{"compound": "4H-zinc sulfide", "space_group": "No. 186", "system": "(10-10) surface, 10.0 Å film", "method": "GGA-PBE", "mean distance to the nearest neighbour [Å]": 2.281, "distance between the film's outermost nuclei [Å]": 9.318, "shortest distance between two atoms [Å]": 2.188}
{"compound": "ruthenium nickel silicide (RuNi2Si6)", "space_group": "No. 164", "system": "(10-10) surface, 13.3 Å film", "method": "GGA-PBEsol", "mean distance to the nearest neighbour [Å]": 2.319, "distance between the film's outermost nuclei [Å]": 12.01, "shortest distance between two atoms [Å]": 2.216}
{"compound": "TiSnS4", "space_group": "C2/m", "system": "sheet, 1 layer", "method": "PBE+D3(BJ)", "mean distance to the nearest neighbour [Å]": 2.473, "height between the outermost atoms [Å]": 2.923, "lattice constant a [Å]": 3.516, "lattice constant b [Å]": 6.216}
{"compound": "δ′-niobium nitride", "space_group": "No. 194", "system": "(10-10) surface, 10.2 Å film", "method": "GGA-PBEsol", "mean distance to the nearest neighbour [Å]": 2.150, "distance between the film's outermost nuclei [Å]": 9.011, "shortest distance between two atoms [Å]": 2.115}
{"compound": "TiVO4", "space_group": "Cmmm", "system": "(010) surface, 9.9 Å film", "method": "GGA-PBE", "mean distance to the nearest neighbour [Å]": 1.892, "distance between the film's outermost nuclei [Å]": 8.954, "shortest distance between two atoms [Å]": 1.796}
{"compound": "rock-salt barium selenide", "space_group": "No. 225", "system": "(001) surface, 13.3 Å film", "method": "r²SCAN", "mean distance to the nearest neighbour [Å]": 3.266, "distance between the film's outermost nuclei [Å]": 9.907, "shortest distance between two atoms [Å]": 3.249}
{"compound": "intermetallic Pt2CdZn", "space_group": "No. 123", "system": "(110) surface, 6.1 Å film", "method": "r²SCAN", "mean distance to the nearest neighbour [Å]": 2.654, "distance between the film's outermost nuclei [Å]": 4.534, "shortest distance between two atoms [Å]": 2.519}
{"compound": "Al1 As2 Ga2 P1", "space_group": "No. 119", "system": "(100) surface, 7.9 Å film", "method": "GGA-PBEsol", "mean distance to the nearest neighbour [Å]": 2.389, "distance between the film's outermost nuclei [Å]": 6.524, "shortest distance between two atoms [Å]": 2.324}
{"compound": "Ge1 Ni1 Pt1 Si1", "space_group": "No. 11", "system": "(010) surface, 7.2 Å film", "method": "GGA-PBE", "mean distance to the nearest neighbour [Å]": 2.332, "distance between the film's outermost nuclei [Å]": 5.734, "shortest distance between two atoms [Å]": 2.262}
{"compound": "cobalt nickel silicide (CoNiSi4)", "space_group": "No. 166", "system": "(11-20) surface, 3.7 Å film", "method": "DFT-LDA", "mean distance to the nearest neighbour [Å]": 2.257, "distance between the film's outermost nuclei [Å]": 2.017, "shortest distance between two atoms [Å]": 2.240}
{"compound": "Al2 As1 Sb1", "space_group": "No. 160", "system": "(11-20) surface, 6.3 Å film", "method": "GGA-PBE", "mean distance to the nearest neighbour [Å]": 2.525, "distance between the film's outermost nuclei [Å]": 4.956, "shortest distance between two atoms [Å]": 2.449}
{"compound": "tungsten iridium oxide (WIrO4)", "space_group": "No. 65", "system": "(100) surface, 6.5 Å film", "method": "GGA-PBEsol", "mean distance to the nearest neighbour [Å]": 1.925, "distance between the film's outermost nuclei [Å]": 6.283, "shortest distance between two atoms [Å]": 1.801}
{"compound": "AgCuIn4", "space_group": "I422", "system": "(100) surface, 13.5 Å film", "method": "GGA-PBEsol", "mean distance to the nearest neighbour [Å]": 2.739, "distance between the film's outermost nuclei [Å]": 12.26, "shortest distance between two atoms [Å]": 2.674}
{"compound": "intermetallic Ba3Sr", "space_group": "No. 225", "system": "(110) surface, 13.7 Å film", "method": "GGA-PBEsol", "mean distance to the nearest neighbour [Å]": 4.112, "distance between the film's outermost nuclei [Å]": 10.25, "shortest distance between two atoms [Å]": 4.063}
{"compound": "magnesium cadmium zinc oxide (MgCdZnO3)", "space_group": "No. 11", "system": "(100) surface, 5.5 Å film", "method": "r²SCAN", "mean distance to the nearest neighbour [Å]": 2.012, "distance between the film's outermost nuclei [Å]": 5.034, "shortest distance between two atoms [Å]": 1.916}
{"compound": "D023-ZrGa3", "system": "(100) surface, 4.0 Å film", "method": "GGA-PBE", "mean distance to the nearest neighbour [Å]": 2.619, "distance between the film's outermost nuclei [Å]": 2.885, "shortest distance between two atoms [Å]": 2.448}
{"compound": "Al3 As4 In2 Sb1", "space_group": "No. 160", "system": "(11-20) surface, 4.3 Å film", "method": "GGA-PBE", "mean distance to the nearest neighbour [Å]": 2.494, "distance between the film's outermost nuclei [Å]": 3.005, "shortest distance between two atoms [Å]": 2.418}
{"compound": "MnP-type nickel monosilicide", "space_group": "No. 62", "system": "(001) surface, 8.3 Å film", "method": "GGA-PBEsol", "mean distance to the nearest neighbour [Å]": 2.254, "distance between the film's outermost nuclei [Å]": 6.767, "shortest distance between two atoms [Å]": 2.214}
{"compound": "Ge2 S5 Sc2", "space_group": "No. 164", "system": "two-dimensional (2D) nanosheet, 2 layers", "method": "rev-vdW-DF2", "mean distance to the nearest neighbour [Å]": 2.598, "height between the outermost atoms [Å]": 27.31, "mean spacing of the layers [Å]": 15.16}
{"compound": "hafnium titanium carbide (HfTiC)", "space_group": "No. 65", "system": "(100) surface, 3.5 Å film", "method": "GGA-PBE", "mean distance to the nearest neighbour [Å]": 2.163, "distance between the film's outermost nuclei [Å]": 2.622, "shortest distance between two atoms [Å]": 2.091}
{"compound": "InBi", "space_group": "F-43m", "system": "(110) surface, 14.5 Å film", "method": "GGA-PBE", "mean distance to the nearest neighbour [Å]": 2.953, "distance between the film's outermost nuclei [Å]": 12.75, "shortest distance between two atoms [Å]": 2.941}
{"compound": "zirconium titanium nitride (ZrTi7N4)", "space_group": "No. 38", "system": "(010) surface, 7.0 Å film", "method": "GGA-PBE", "mean distance to the nearest neighbour [Å]": 2.045, "distance between the film's outermost nuclei [Å]": 6.044, "shortest distance between two atoms [Å]": 1.984}
{"compound": "vanadium dioxide", "system": "(100)-cut slab, about 9 Å thick, with Se for the outermost O", "method": "GGA-PBE", "mean distance to the nearest neighbour [Å]": 1.944, "height between the outermost atoms [Å]": 10.34, "distance from a replaced site to the nearest atom of the rest of the film [Å]": 2.440}
{"compound": "tungsten titanium carbide (WTi5C6)", "space_group": "No. 12", "system": "(100) surface, 6.4 Å film", "method": "DFT-LDA", "mean distance to the nearest neighbour [Å]": 2.093, "distance between the film's outermost nuclei [Å]": 4.334, "shortest distance between two atoms [Å]": 2.050}
{"compound": "intermetallic RuCuAl4", "space_group": "No. 97", "system": "(100) surface, 8.9 Å film", "method": "GGA-PBEsol", "mean distance to the nearest neighbour [Å]": 2.506, "distance between the film's outermost nuclei [Å]": 7.393, "shortest distance between two atoms [Å]": 2.482}
{"compound": "intermetallic CoNiAl2", "space_group": "No. 4", "system": "(001) surface, 18.3 Å film", "method": "r²SCAN", "mean distance to the nearest neighbour [Å]": 2.369, "distance between the film's outermost nuclei [Å]": 17.45, "shortest distance between two atoms [Å]": 2.326}
{"compound": "indium antimonide", "system": "(110) surface, 9.1 Å film", "method": "DFT-LDA", "mean distance to the nearest neighbour [Å]": 2.788, "distance between the film's outermost nuclei [Å]": 7.480, "shortest distance between two atoms [Å]": 2.775}
{"compound": "intermetallic GaAl3", "space_group": "No. 12", "system": "(010) surface, 11.7 Å film", "method": "GGA-PBE", "mean distance to the nearest neighbour [Å]": 2.818, "distance between the film's outermost nuclei [Å]": 10.25, "shortest distance between two atoms [Å]": 2.771}
{"compound": "mercury zinc telluride (HgZnTe2)", "space_group": "No. 156", "system": "(11-20) surface, 9.0 Å film", "method": "GGA-PBE", "mean distance to the nearest neighbour [Å]": 2.684, "distance between the film's outermost nuclei [Å]": 7.509, "shortest distance between two atoms [Å]": 2.610}
{"compound": "C1 S1 Ta2", "space_group": "No. 166", "system": "(11-20) surface, 4.9 Å film", "method": "GGA-PBEsol", "mean distance to the nearest neighbour [Å]": 2.223, "distance between the film's outermost nuclei [Å]": 3.539, "shortest distance between two atoms [Å]": 2.068}
{"compound": "platinum ditelluride", "space_group": "No. 164", "system": "(11-20) surface, 8.1 Å film", "method": "GGA-PBEsol", "mean distance to the nearest neighbour [Å]": 2.606, "distance between the film's outermost nuclei [Å]": 6.050, "shortest distance between two atoms [Å]": 2.582}
{"compound": "L21 TiRu2Al", "system": "(110) surface, 8.5 Å film", "method": "GGA-PBEsol", "mean distance to the nearest neighbour [Å]": 2.532, "distance between the film's outermost nuclei [Å]": 6.443, "shortest distance between two atoms [Å]": 2.514}